DFT results

[HSE06] Ti3AlC2 (space group #194), -3% (11-20) biaxial strain, out-of-plane dimension fixed: DOS near E_F (about ±0.4 eV) = 0.213 states/eV per atom, strain energy E_s = 33.37 meV atom⁻¹, mean in-plane stress σ_∥ (positive = tensile) = -15.25 GPa
[PET-OMAD-S (machine-learned potential)] Sr3PtAl2InGe2 (space group #38): softest optical mode frequency at q = 0 (negative if unstable) = 85.09 cm-1
[PET-OMat-S (machine-learned potential)] InMn4NiSe8 (space group #216): polycrystalline P-wave velocity = 3.932 km/s, polycrystalline transverse sound velocity = 1.939 km/s, θ_D from the mean sound velocity = 231.8 K
[r²SCAN] InAl3As3Sb (space group #38): directional harmonic mean hole mass ⟨1/m_h*⟩⁻¹ = 0.211 m_0